Computed values

Crystal  Case  Theory  Remark  Result
the reaction CH3OH* → CH3O* + H* on Mo(110) precovered with 1.7 PhEt per nm²  1.75 nm² cell, PhEt: ethylbenzene  r2SCAN+rVV10//rev-vdW-DF2  the same calculation in rev-vdW-DF2 missed its lab check on clean surfaces' barriers; the search may have missed a lower arrangement of the layer; any barrier to entering the layer is left out  TS energy vs. gas-phase reactant -0.56 eV
reaction Ru(Me-amd)2(CO)2* → Ru(Me-amd)2(CO)* + CO* on Ru(0001) precovered with 10.1 H per nm²  1.59 nm² cell, Me-amd: N,N'-dimethylacetamidinate  rev-vdW-DF2  this method missed its lab check on clean surfaces' barriers; the search may have missed a lower arrangement of the layer; any barrier to entering the layer is left out  TS energy vs. gas-phase reactant -2.69 eV
reaction Rh(C2H4)2(Cp)* → Rh(cyclo[CCHCHCHCH])(C2H4)2* + H* on Rh(111) precovered with 5.1 O per nm²  1.57 nm² cell  optB88-vdW//rev-vdW-DF2  the same calculation in rev-vdW-DF2 missed its lab check on clean surfaces' barriers; any barrier to entering the layer is left out  TS energy vs. gas-phase reactant -0.96 eV
cleavage of iodine from surface-bound SiFI3, with SiFI2 and I both staying adsorbed, on tetragonal MoSi2(112) terminated by silicon  -  RPBE//rev-vdW-DF2  -  TS energy vs. gas-phase reactant -0.62 eV
the reaction Ir(EtCp)(cod)* → Ir(cyclo[CCH2CH2CHCHCH2CH2CH])(EtCp)* + H* on Ir(111) precovered with 3.7 NH per nm²  1.61 nm² cell, cod: 1,5-cyclooctadiene  optB88-vdW//rev-vdW-DF2  the same calculation in rev-vdW-DF2 missed its lab check on clean surfaces' barriers; the search may have missed a lower arrangement of the layer; any barrier to entering the layer is left out  TS energy vs. gas-phase reactant -0.59 eV
reaction Cu(hfac)2* → Cu(CF3C(O)CC(CF3)O)(hfac)* + H* on Al-terminated θ-CuAl2(001) precovered with 0.5 hfac per nm²  1.83 nm² cell, hfac: hexafluoroacetylacetonate  rev-vdW-DF2  this method missed its lab check on clean surfaces' barriers; the surface itself rearranges  TS energy vs. gas-phase reactant -3.34 eV; transition-state destabilization relative to the clean surface, both energies referenced to the gas (positive = less stable) 0.58 eV